Calculated properties

## Ba3IrO6 (space group #148)
HSE06 results
volume: 18 Å³ per atom